Computed values

DFT-HSE06 gives Zn substituting for Na in NaYP2O7 [P21] (1 in 4) an energy of substitution of 3.90 eV.

r2SCAN+SOC predicts that Zn substituting for Al (8-fold site) in NbRh2Al3 [P4/mmm] (1 in 12) (remark: doubtful: it includes the strain energy of another functional's geometry) has an energy of substitution of 0.99 eV.

r2SCAN+D3(BJ) predicts that a Cl atom occupying a Se lattice site (next to 1 Ge and 1 Sb) in GeSb₃Se₆ [P1, no. 1] (1 out of 18) (remark: doubtful: it includes the strain energy of another functional's geometry) has an energy of substitution of -0.67 eV.

DFT (LDA) predicts that a Cl atom occupying a S lattice site (site 1 of 2) in ordered InTe₀.₁₂₅S₀.₂₅Se₀.₆₂₅ [P3m1, no. 156] (1 out of 6) (remark: doubtful: it includes the strain energy of another functional's geometry) has an energy of substitution of 0.49 eV.

DFT-PBEsol predicts that a Hf atom occupying a Ca lattice site in Co₅Ca [P6/mmm, no. 191] (1 out of 6) has an energy of substitution of -1.49 eV.

DFT-HSE06 predicts that Te substituting for S (site 2 of 2) in Sn2S3Se [C2] (1 in 18) (remark: doubtful: it includes the strain energy of another functional's geometry) has an energy of substitution of 0.41 eV.

r2SCAN+D3(BJ) predicts that a Cl atom occupying a Se lattice site (site 2 of 4) in TaHf₂TiSe₈ [P2/m, no. 10] (1 out of 16) (remark: doubtful: a reported test of magnetic order or of stability may not show what is said of it) has an energy of substitution of -0.64 eV.

DFT-r2SCAN gives a Pd atom occupying a Rh lattice site (next to 4 Mg and 4 Y) in Rh₃Y₂Mg [P3̄m1, no. 164] (1 out of 18) an energy of substitution of -0.23 eV.

DFT-r2SCAN predicts that a Pb atom occupying a Sn lattice site in SnCuCa [Pnma, no. 62] (1 out of 8) has an energy of substitution of 0.33 eV.

DFT (LDA) gives a Ge atom occupying an In lattice site (site 2 of 7) in In₇P₆As [R3m, no. 160] (1 out of 21) (remark: doubtful: it includes the strain energy of another functional's geometry) an energy of substitution of 0.99 eV.

r2SCAN+rVV10 gives a Pb atom occupying a Mn lattice site in Mn₂Sr₂O₅ [Pbam, no. 55] (1 out of 8) (remark: not the ground state) an energy of substitution of 3.68 eV.

DFT-PBEsol predicts that an I atom occupying a Te lattice site in kotulskite (palladium monotelluride) (1 out of 16) has an energy of substitution of 0.43 eV.

PET-MAD-S 1.6 (machine-learned potential) predicts that Hg substituting for Cd in Fr2CdSe2 [Ibam] (1 in 6) has an energy of substitution of 0.98 eV.

MACE-MPA-0 (machine-learned potential) gives an As atom occupying a Pt lattice site in Cu3Au-type Pt₃Ti (1 out of 24) an energy of substitution of 1.74 eV.

HSE06+D3(BJ) gives C substituting for N (site 1 of 9) in BiN9 [P-1] (1 in 36) an energy of substitution of 2.34 eV.

DFT-PBEsol gives an In atom occupying a Sn lattice site in SnVO₂ [R3̄m, no. 166] (1 out of 7) an energy of substitution of -0.29 eV.